- La2Rh3Ir [R-3m], (01-12) surface, ending in La over 2 Rh: r2SCAN work function 2.51 eV
- chalcopyrite MgSnAs2 [I-42d], (001) surface, ending in half a plane of As over MgSn: r²SCAN+rVV10 γ_surf 0.86 J m-2
- rhombohedral FeF₃(112̄0) surface, terminated by 2 F over F, from the bulk band edges: r²SCAN+U ionization potential 11.14 eV
- Ca₃La₃(BO₃)₅ [P6₃mc, hexagonal], neutral vacant O site (Va_O), 6c position, (x, y, z) = (0.08, 0.92, 0.98), oxygen-rich environment: r2SCAN formation energy 6.24 eV